At the BEEF-vdW level, niobium (Nb) (-3% uniaxial strain parallel to [001]) shows a theoretical VBM–CBM gap of 0.00 eV. Experimentally, unstrained Nb (Im-3m) has a band gap of 0 eV (a metal, no gap).